Computed values

| Formula | Space group | Functional | Bulk modulus in the Reuss approximation at T = 300 K from the r2SCAN meta-GGA [GPa] |
|---|---|---|---|
| double perovskite IrMgCa2O6 | - | r2SCAN, Reuss's bound at 300 K | 140.3 |
| Al3Ta3C | Fd-3m | r2SCAN, Reuss's bound at 300 K | 196.5 |
| Zr3Tm | P63/mmc | r2SCAN, Reuss's bound at 300 K | 77.7 |
| BeMg3Si2O8 | R3 | r2SCAN, Reuss's bound at 300 K | 124.1 |